r2SCAN+rVV10 gives a Cu substitutional on Rh (Cu_Rh) in intermetallic TiVRhGa (space group F-43m, No. 216) (1 in every 8 substituted) a net spin moment of the cell of 26 μB and a largest spin moment on one atom of 2.475 μB.
r2SCAN gives Mn substituting for Zn in ZnTe (space group F-43m) (1 in 16) a net spin moment of the cell of 5 μB and a largest spin moment on one atom of 4.482 μB.
HLE17 predicts that a neutral Li interstitial in TiP2S6 (space group R3) (36-atom cell) has a net spin moment of the cell of 1 μB and a largest spin moment on one atom of 0.411 μB.
r2SCAN+rVV10 predicts that Se substituting for Al in ScAlO3 perovskite (space group Pnma) (1 in 8) has a net spin moment of the cell of 1 μB and a largest spin moment on one atom of 0.293 μB.
r2SCAN+D3(BJ)-ATM gives a Cl substitutional on S (Cl_S) (site 4 of 5) in W₃MoS₅Te₃ (space group Pm, No. 6) (1 in every 10 substituted) (remark: doubtful) a net spin moment of the cell of 0.385 μB and a largest spin moment on one atom of 0.124 μB.
revTPSS gives a Sn substitutional on Al (Sn_Al) (site 2 of 2) in scandium aluminum gallium oxide ScAl₂GaO₆ (space group R3, No. 146) (1 in every 8 substituted) a net spin moment of the cell of 0.926 μB and a largest spin moment on one atom of 0.299 μB.
HISS predicts that a neutral Ga vacancy in GaI2 (space group C2/m) (24-atom cell) (remark: doubtful) has a net spin moment of the cell of 1 μB.
r2SCAN predicts that Cl substituting for S in MgAg2SnS4 (space group P-42m) (1 in 16) has a net spin moment of the cell of 1 μB and a largest spin moment on one atom of 0.191 μB.
TM predicts that a Ge substitutional on As (Ge_As) in AuAsS₄ (space group P-1, No. 2) (with 16.7% germanium) (remark: doubtful) has a net spin moment of the cell of 0.251 μB and a largest spin moment on one atom of 0.053 μB.
r2SCAN predicts that an Au substitutional on Co (Au_Co) in intermetallic Mn₂CoAl (space group F-43m, No. 216) (1 in every 8 substituted) has a net spin moment of the cell of 66 μB and a largest spin moment on one atom of 3.794 μB.
BEEF-vdW gives a S substitutional on I (S_I) (next to 3 Mg) in magnesium vanadium iodide Mg₂VI₆ (space group P-1, No. 2) (1 in every 24 substituted) a net spin moment of the cell of 11 μB and a largest spin moment on one atom of 2.571 μB.
PBEsol predicts that a Hf substitutional on Nb (Hf_Nb) in intermetallic Nb₂Cu₃Al (space group P6₃/mmc, No. 194) (1 in every 12 substituted) (remark: doubtful: two programs disagree under PBEsol) has a net spin moment of the cell of 0.000 μB.